RbFeS$_2$O$_8$ (space group P$\bar{3}$, No. 147), neutral point defect Fe$_\text{S}$, 36-atom supercell by r²SCAN+rVV10 (remark: not the ground state) => net spin magnetization integrated over the cell 17 Bohr magnetons, maximum atom-resolved spin moment 4.057 Bohr magnetons
Fe$_3$Al$_2$Si$_3$ (space group P$\bar{1}$, No. 2), point defect W$_\text{Al}$ (15-fold site), 1 of 8 replaced by DFT-r2SCAN => net spin magnetization integrated over the cell 3 Bohr magnetons, maximum atom-resolved spin moment 1.241 Bohr magnetons
AcIrH6 (space group R-3m), Ce substituting for Ac, 1 in 4 by PBEsol+SOC => net spin magnetization integrated over the cell 0.961 Bohr magnetons, maximum atom-resolved spin moment 0.911 Bohr magnetons, maximum on-site orbital magnetic moment (absolute value) 0.647 Bohr magnetons
epsilon-FeSi, point defect Ir$_\text{Si}$, 12.5% Ir substitution by DFT (LDA) (remark: doubtful: the moment doesn't fit the electron count, so bands are partly filled on this k-mesh) => net spin magnetization integrated over the cell 7.708 Bohr magnetons, maximum atom-resolved spin moment 1.794 Bohr magnetons
ScFe$_2$SnO$_6$ (space group R3, No. 146), neutral point defect Sc$_\text{i}$, 40-atom supercell by HSE12 => net spin magnetization integrated over the cell 1 Bohr magnetons
Rb$_2$AgCoCl$_6$ (space group Fm$\bar{3}$m, No. 225), point defect O$_\text{Cl}$, 1 of 24 replaced by DFT-r2SCAN (remark: doubtful: the run may have ended in a false, metastable or unconverged electronic or spin state) => net spin magnetization integrated over the cell 9 Bohr magnetons, maximum atom-resolved spin moment 2.296 Bohr magnetons
RbCuCl$_3$ (space group I4/mmm, No. 139), neutral point defect Cl$_\text{Cu}$ (4-fold site), 30-atom supercell by DFT-PBEsol (remark: doubtful) => net spin magnetization integrated over the cell 0.260 Bohr magnetons, maximum atom-resolved spin moment 0.040 Bohr magnetons
Sr4IrO6 (space group R-3c), Sn substituting for Ir, 1 in 4 by DFT-PBEsol => net spin magnetization integrated over the cell 3 Bohr magnetons, maximum atom-resolved spin moment 0.533 Bohr magnetons
Ba2CdTeO6 (space group Fm-3m), neutral Ba vacancy, 30-atom cell by r²SCAN+D3(BJ) => net spin magnetization integrated over the cell 2 Bohr magnetons, maximum atom-resolved spin moment 0.199 Bohr magnetons
ordered Si$_{0.5}$Ge$_{0.25}$Sn$_{0.25}$ (space group P3m1, No. 156), neutral point defect v$_\text{Ge}$ (next to 1 Si and 3 Sn), 36-atom supercell by DFT-r2SCAN (remark: doubtful: the moment doesn't fit the electron count, so bands are partly filled on this k-mesh) => net spin magnetization integrated over the cell 0.750 Bohr magnetons, maximum atom-resolved spin moment 0.066 Bohr magnetons
antifluorite Mg$_2$C, point defect Pd$_\text{Mg}$, 2.5% Pd substitution by TASK => net spin magnetization integrated over the cell 1.992 Bohr magnetons, maximum atom-resolved spin moment 0.415 Bohr magnetons
CdIn$_2$SnO$_6$ (space group R3, No. 146), neutral point defect Cd$_\text{In}$ (site 2 of 2), 30-atom supercell by optB88-vdW => net spin magnetization integrated over the cell 0.999 Bohr magnetons, maximum atom-resolved spin moment 0.121 Bohr magnetons
MoSTe (space group P3m1, No. 156), neutral point defect Mo$_\text{Te}$ (site 1 of 3), 36-atom supercell by BEEF-vdW (remark: doubtful: the moment doesn't fit the electron count, so bands are partly filled on this k-mesh) => net spin magnetization integrated over the cell 1.202 Bohr magnetons, maximum atom-resolved spin moment 0.655 Bohr magnetons
ordered Rb$_{0.5}$K$_{1.5}$NaAs (space group P3m1, No. 156), neutral point defect H$_\text{i}$, 32-atom supercell by DFT-r2SCAN (remark: doubtful: the moment doesn't fit the electron count, so bands are partly filled on this k-mesh) => net spin magnetization integrated over the cell 0.517 Bohr magnetons, maximum atom-resolved spin moment 0.088 Bohr magnetons
Cu3V2O8 (space group P-1), Hf substituting for V, 1 in 4 by DFT-r2SCAN (remark: doubtful: two programs disagree under PBEsol) => net spin magnetization integrated over the cell 5 Bohr magnetons
Mo$_2$N$_3$ (space group Cm, No. 8), neutral point defect C$_\text{i}$, 30-atom supercell by r²SCAN+D3(BJ)-ATM => net spin magnetization integrated over the cell 0.033 Bohr magnetons, maximum atom-resolved spin moment 0.019 Bohr magnetons